First-principles data

PBEsol predicts that Si: silicon with 1 C, 1 O, 1 Si and 1 H added, structure 779ead has a net change in energy since the start of -3.47 eV.